Simulation summary

## amorphous InGaZnO4, In atom (neighbours O at 2.08, 2.12, 2.18, 2.19 and 2.24 Å; nearest metal Zn at 3.24 Å; 4.14 Å from the defect) at an O vacancy (charge +1; the missing O was bonded to 2 In, 1 Ga and 1 Zn; nearest metals In at 1.8 Å, In at 2.1 Å, Ga at 2.1 Å, Zn at 2.7 Å and In at 3.1 Å)
HSE06 on r²SCAN geometries results
remark: a learned potential made the glass
s-projected atomic spin population (PAW sphere): 0.003 electrons
p spin population ρp inside the atom's PAW sphere: 0.000 electrons
d-projected spin population within the atomic PAW sphere: 0.000 electrons